crystal & space group & system & theory & result \\
\hline
SrPdIn4 & Cmcm & (112) surface & r²SCAN & work function 3.8 eV \\
Pd2BiTe & P-6m2 & - & r²SCAN & rms group velocity of electrons at the Fermi energy 7.09 10⁵ m/s; ω_p (E ∥ a) 5.46 eV; b-axis plasma frequency 5.46 eV; ω_p (E ∥ c) 4.78 eV \\
CsK(ClO4)2 & R-3m & - & r2SCANh & V/N 17 Å³/atom \\
Cd3Te2S & Cc & temperature: 600, bands: hse06, carriers: electrons, doping: 19 & strained cells' stresses (r2SCAN) & longitudinal modulus used as AMSET input 66 GPa \\
Sr2TaN3 & C2/c & - & HSE & formation enthalpy -1.2 eV atom⁻¹ \\
ErNi2Ge2 & I4/mmm & - & r²SCAN & r2SCAN plasma frequency 4.99 eV; r2SCAN resistivity of a square wire of width 8 nm at 300 K 23.1 μΩ-cm; Ziman resistivity ρ_e-ph at T = 77 K (r²SCAN) 4.28 μΩ-cm; r2SCAN Drude scattering time τ at 300 K 8.6 fs; temperature coefficient of resistivity (TCR) due to electron-phonon scattering at 300 K, calculated with r2SCAN 0.353 % per K; ratio of the largest to the smallest principal resistivity 1.93 \\
Ta3Mo & Cmmm & - & the bands' velocities (r2SCAN, with PBEsol's spin-orbit correction) & Drude plasma frequency from r2SCAN, SOC-corrected where applicable 7.18 eV \\
chalcopyrite CdSiAs2 & - & - & r2SCAN+rVV10 & r2SCAN Boltzmann-transport lattice thermal conductivity κ_l along the best-conducting direction at 300 K 7.68 W/mK \\